DFT results

the trigonal Co1 F6 Mg1 Sn1 (11-20) surface (P312, #149) (5.3 Å thin film) was studied in HSE06 hybrid DFT, where its average nearest-neighbor distance equals 1.968 Å, its film thickness (nucleus to nucleus) equals 4.630 Å and its shortest interatomic distance equals 1.904 Å.
Within r2SCAN+D3(BJ), the orthorhombic Ba1 S3 Sn1 (001) surface (Pnma, #62) (7.3 Å thin film) is found to have a specific surface energy of 0.77 J m⁻².
A Lu_{Y} center in tetragonal Ga2 Sc1 Y2 (P4/mbm, #127) (1/12 substitution) was studied in HSE06 hybrid DFT, where its density of states within about 0.4 eV of the Fermi energy equals 0.654 states/eV per atom.
rhombohedral Cd1 Hg2 S5 Zn2 (R3m, #160) was studied in Stillinger-Weber (force field), where its C44 equals 26.48 GPa, its ν_H equals 0.328, its longitudinal sound speed in the polycrystalline material equals 4.575 km/s, its transverse wave speed c_T in a polycrystalline solid equals 2.315 km/s and its elastic-constant Debye temperature T_D equals 272.5 K.
tetragonal Au1 Nb1 (P4/mmm, #123) was studied in r2SCAN meta-GGA, where its E_form equals -0.14 eV/atom.
Within MS1, monoclinic Ag2 Al7 Y3 (C2/m, #12) is found to have a density of states within about 0.4 eV of the Fermi energy of 0.342 states/eV per atom.
monoclinic N1 Ta1 V2 (C2/m, #12) was studied in MVS, where its density of states within about 0.2 eV of the Fermi energy equals 0.512 states/eV per atom and its average Fermi velocity equals 3.488 10⁵ m/s.
the tetragonal Ag1 In2 Sc3 (110) surface (P4/mmm, #123) (4.7 Å thin film) was studied in r2SCAN meta-GGA, where its specific surface energy equals 1.13 J m⁻².
A film, in (001) orientation, of F6 Ga1 Nb1 (~13 Å thick, indexed on the ordered crystal's axes) was studied in WC, where its EA equals 4.38 eV.
tetragonal Ag2 Ge1 Hg1 S4 (I-4, #82) was studied in DFT (PBEsol), where its volume equals 22.6 Å³ per atom.
Au (C2/m) was studied in HSE06 hybrid DFT, where its density of states within about 0.4 eV of the Fermi energy equals 0.239 states/eV per atom.
Al substituting for Si in Sc5SiS4 (I4/m) (1 in 4) was studied in DFT (PBEsol), where its density of states within about 0.4 eV of the Fermi energy equals 0.401 states/eV per atom.
A neutral V_{F} center in trigonal Bi1 Cs1 F6 Hg1 (P312, #149) (27-atom host supercell) was studied in DFT (PBEsol), where its computed maximum bandgap in the neighbourhood of the Fermi energy equals 1.533 eV and its computed occupied-unoccupied gap equals 0.426 eV.
Within DFT (PBEsol), the (10-10) surface of YAuSi (P-62m) (18.0 Å film) is found to have a density of states within about 0.2 eV of the Fermi energy of 0.310 states/eV per atom.
Within GAM, a neutral V_{Se} center (7-fold site) in hexagonal Co1 Na6 Se4 (P63mc, #186) (44-atom host supercell) is found to have a highest spin magnetic moment among all atomic sites of 2.193 μB.
A film, in (110) orientation, of Al1 Ir2 Zn1 (thickness ≈ 13 Å, Co substituted for the outermost Ir) was studied in r2SCAN meta-GGA (remark: doubtful), where its density of states within about 0.2 eV of the Fermi energy equals 0.373 states/eV per atom.